DFT results

Compound & Symmetry & Case & Functional & Energy relative to the P3m1 ordering with 9% unlike pairs [meV atom⁻¹] \\
\hline
W$_{2}$Mo$_{2}$CrN$_{5}$ & P3m1 & P3m1-type order, 4% pairs of dissimilar atoms & PET-OMat-S (machine-learned potential) & 8.752 \\
TiW$_{2}$CrN$_{4}$ & P$\bar{6}$m2 & - & PET-OMat-S (machine-learned potential) & -55.42 \\